Computed values

compound	space group	system	method	remark	result
La2O3	P-3m1	A-type structure, in shear on (0001) along [-12-10], other stresses relaxed	r2SCAN	the structure may change to another form before the highest stress; the indices depend on the axes' setting, which may be turned 180° about c from the usual one	length of the most stretched La–O bond at 45.5% shear strain 4.280 Å; length of the most stretched La–O bond at 49% shear strain 4.356 Å
gaseous SiCl3(dmae)⁻	-	doublet, anion of: trichloro(2-dimethylaminoethoxy)silane	ωB97X-D3(BJ)	-	most positive spin population of an individual chlorine atom from Hirshfeld analysis 0.17; Hirshfeld spin population on the 2-dimethylaminoethoxo ligand 0.06
interstitial fluorine in amorphous indium gallium zinc oxide (In:Ga:Zn = 5:1:3)	-	site where it relaxes to a fluoride ion in the -1 charge state, d(F–In) = 2.23, 2.27, 2.32 Å, EF = EC, μ_F = ½E(F₂)	DD-PBE0	a learned potential made the glass; not checked against measurements; one site in one model	ΔEf (charge -1) -2.74 eV
IrAl	Pm-3m, no. 221	freestanding 1.48-nm-thick (110)-oriented thin film, 7-atomic-layer-thick film	r2SCAN	-	density of states at the Fermi level 0.236 states/(eV atom)
gaseous SiMe3(nBu)	-	name: butyltrimethylsilane	ωB97M-V without VV10//ωB97X-D3(BJ)	-	permanent dipole moment (PDM) 0.08 D
gas-phase dissociation SnCl3(OEt) → SnCl3 + OEt	-	-	B2GP-PLYP-D3(BJ)//ωB97X-D3(BJ)	not checked against measurements; a structure keeps a stray imaginary mode	BDE(0 K) 3.11 eV
solid Al(C4H10NO)(tBu)2 (C4H10NO has SMILES CNCCC[O-])	-	molecular crystal, space group Pbcn, 8 formula units per primitive cell, hypothetical packing copied from the Ga analogue	PBE0-D4//rev-vdW-DF2	the same calculation in rev-vdW-DF2 missed its lab check on differences between like compounds	static sublimation energy without vibrational contributions 100.9 kJ/mol; enthalpy of sublimation at 298 K, estimated as the static sublimation energy minus 2RT 95.9 kJ/mol; D4 London dispersion contribution to the sublimation energy (no vibrations) 90.5 kJ/mol
single Cu adatom on Mo(110) with Ag in a quarter of its top layer	-	-	PBEsol	not checked against measurements; the added element's arrangement is assumed	hopping diffusion barrier E_hop along the lowest-barrier direction 0.613 eV; adatom–substrate atom exchange barrier 0.602 eV
wurtzite Al₀.₆₇Sc₀.₃₃N(0001) film sandwiched between two Pt(111) electrodes under short-circuit boundary conditions	-	16-cation-layer monodomain film, zigzag-chain ordering of the minority cation, abrupt interfaces, face-centered cubic platinum strained to match	r²SCAN+rVV10	the same calculation in HSE06 missed its lab check	Φn (P pointing away from the interface) 1.86 eV; conduction-band offset from the electrode Fermi level (P toward the interface) 2.19 eV; hole barrier height for polarization directed away from the interface 1.45 eV; hole barrier Φh at the interface with positive bound polarization charge 1.12 eV
the gas-phase dissociation FeI2(CO)3 → FeI2(CO)2 + CO	-	-	ωB97M-V//ωB97X-D3(BJ)	not checked against measurements; a ground state's spin is unsure	BDE(0 K) 0.18 eV
CH₃CHCH₂ on O-precovered Ir(211) (3.7 O/nm²)	-	periodic surface cell of 1.09 square nanometres	rev-vdW-DF2	this method missed its lab check on clean surfaces	adsorbate binding energy (negative = attractive) -1.31 eV; ΔΔE_ads vs. clean surface (positive = weaker binding) 0.69 eV
interstitial O at the 180° domain wall on (010) in polar orthorhombic (Pca21) Hf0.5Zr0.5O2	-	cations ordered in alternating (001) layers, Pbca-type wall reversing the tetragonal pattern but keeping polar-layer registry, q = -2 defect on the (0, 0, 0.5) site of the paraelectric parent cell, one per 53 Å² of wall	r²SCAN on r²SCAN+rVV10 geometries	not checked against measurements; the defect partly reverses its neighbours; the defect changes its form as the wall passes; a layer can be half reversed, so the wall's places are only nominal; the extra O can hold its layer partly reversed; uncorrected for its images' field, which can attract the wall	defect–wall interaction energy, with attraction counted as positive 0.022 eV
indium antimonide	F-43m, no. 216	Bi_Sb at the (111) intrinsic stacking fault, in the q = 0 charge state	PBEsol on rescaled r²SCAN geometries (VASP)	not checked against measurements	ΔE_seg (site adjacent to the fault plane, nearest position, negative = segregation favored) -0.002 eV; segregation energy at the lowest-energy site near the fault (negative = bound) -0.005 eV
borosilicate glass B-O scission by H₃PO₄ (aqueous, cluster model BF₂-OSi(OH)₃)	-	3 added explicit waters, c(etchant) = 1 mol/L, along the associative path	r²SCAN-D4/SMD//B3LYP-D4	this method missed its lab check; no saddle was found, so a constrained structure stands in for it	Gibbs free energy of the first transition state (B-O bond formation and H transfer) relative to the separated reactants at 25 °C 6.5 kJ/mol; G(TS3, B-O breaking) − ΣG(isolated reactants) at 25 °C 30.8 kJ/mol
In-Zn-O in the amorphous phase (In:Zn at. ratio 1:5)	-	O atom (bonded to 4 Zn; 3.64 Å from the defect) at interstitial H (charge -1; as H on metal; nearest metals Zn at 1.6 Å, Zn at 1.9 Å, Zn at 2.4 Å, Zn at 2.4 Å and Zn at 2.9 Å)	r2SCAN	such values missed their lab check; a learned potential made the glass; usually not the lowest form at this charge	¹⁷O quadrupolar coupling constant C_Q 3.31 MHz; EFG asymmetry parameter η 0.34
the reaction Ru(chd)(CO)* → Ru(chd)* + CO* on Ru(10-15)	-	chd: 1,3-cyclohexadiene	r²SCAN+rVV10//rev-vdW-DF2	this method puts whole depositions too far uphill	surface reaction energy ΔE, each adsorbate in its own cell -0.43 eV